compound	system	method	remark	result
α-cristobalite SiO2(101) surface with 4.9 single silanols/nm²	etch step (*O)3Si(OCH3) + HF(g) + H2O(g) → (*O)2SiF(OCH3) + *OH + H2O(g) (HF breaking the Si-O back bond, with H2O as the proton's relay), 1.63 nm² slab model	HSE06-D3(BJ)//r²SCAN+rVV10	not checked against measurements	total adsorption energy of the two co-adsorbed reactants (negative for exothermic adsorption) -1.37 eV; overall reaction energy (isolated reactants to isolated products) 0.39 eV; overall reaction energy at the best site identified (reactants and products both separated) -0.38 eV
H-terminated Si(100)-(2×1), one H per dimer atom	etch step (*Si)2(*SiH)Si(OH) + H2O(g) + H2O(g) → (*Si)(*SiH)Si(OH)2 + *SiH + H2O(g) (H2O breaking the Si-Si back bond, with a second H2O as the proton's relay), A = 1.18 nm² per surface cell	ωB97M-V//r²SCAN+rVV10 with a CCSD(T) cluster correction	not checked against measurements	total adsorption energy of both molecules before reaction, negative if bound -0.90 eV; overall reaction energy, separated reactants to separated products -0.31 eV; energy change from the separated reactants to the products as adsorbed, desorption not included -0.72 eV; energy to desorb the gaseous product 0.41 eV